## δ′-NbN in P63/mmc, (0001)-plane biaxial strain: +1%, cell clamped out of plane
DFT (PBE) results
average DOS within approximately ±0.2 eV of the Fermi level: 0.210 states/eV per atom
average vF: 4.679 10⁵ m/s
strain-induced change in total energy: 5.165 meV per atom
average in-plane normal stress (+ tensile, − compressive): 7.380 GPa

## VHfTaC3 in P-3m1
rSCAN results
remark: doubtful: it includes the strain energy of another functional's geometry
E_f: -0.81 eV per atom

## Hf3TiN4 in Pm-3m, -1% biaxial strain in the (111) plane
r2SCAN meta-GGA results
average DOS within approximately ±0.2 eV of the Fermi level: 0.356 states/eV per atom
strain-induced change in total energy: 3.616 meV per atom
average in-plane normal stress (+ tensile, − compressive): -5.188 GPa

## trigonal ordered In0.375Ga0.375Al0.25N in P3m1
PET-OMat-S (machine-learned potential) results
E_f: -0.46 eV per atom

## NiZnPCl, sheet
DFT (PBEsol) results
remark: doubtful: it includes the strain energy of another functional's geometry
E_f: -0.02 eV per atom

## trigonal Ru2RhPt in P3m1, -1.2% uniaxial strain parallel to [1-100]
DFT (PBEsol) results
a: 2.682 Å
lattice constant c: 17.52 Å
mass density: 15.11 g/cm^3
mean nearest-neighbor separation: 2.634 Å
smallest first-neighbour distance of ruthenium: 2.589 Å
d_max from Ru to its first coordination shell: 2.740 Å

## Ti3AlC2 MAX phase
DFT (PBEsol) results
cell volume per atom: 12.4 Å3/atom

## orthorhombic Ga3PSb2 in Imm2
DFT (PBEsol) results
remark: doubtful: the gap is so narrow that the bands may be crossed or inverted
computed minimum direct band gap: 0.128 eV